{"formula": "(110) face of silicon whose topmost atoms each carry a single hydrogen atom", "case": "surface Si atom (bonded to 3 Si, and to O of the adsorbate; 0.1 Å above the adsorbate-free surface's top heavy atom) beside reacted acetylacetone (enol) (turned into C5H9O2 (with H from the slab, on Si)), adsorbed at a surface density of 0.80 × 10¹⁴ per cm²", "xc": "HSE06 ΔSCF on r²SCAN+rVV10 geometries", "remark": "other products may be lower", "Si 2p3/2 XPS binding energy referred to the vacuum level of the surface before adsorption and calibrated to a single measured peak [eV]": 104.82, "ΔBE(Si 2p3/2) vs. the substrate peak [eV]": 0.86}
{"formula": "quartz (silica)", "sg": "P3_221", "case": "Cu_i–B_Si complex, charge +1, C1 symmetry, local vibrational mode: the 2nd highest of 3, mostly of atoms other than the defect's B, in a phonon gap", "xc": "r2SCAN", "fractional contribution to the kinetic energy of the mode from one oxygen atom located 1.54 Å from the defect boron": 0.23, "fractional contribution to the kinetic energy of the mode from one oxygen atom located 1.59 Å from the defect boron": 0.12, "fractional contribution to the kinetic energy of the mode from one oxygen atom located 1.39 Å from the defect boron": 0.12, "modal KE fraction (nearby Si, maximum of 3 values)": 0.09, "fraction of the mode's kinetic energy on a nearby Si atom (2nd largest contribution among 3 such atoms)": 0.07, "fractional contribution of a nearby silicon atom to the kinetic energy of the mode (3rd highest of 3 such contributions)": 0.06}